DFT results

rock-salt tantalum nitride by DFT (PBEsol) → formation energy -1.07 eV/atom; vs measured: TaN (phase not stated): formation enthalpy = -58.2 kcal/mol (298 K)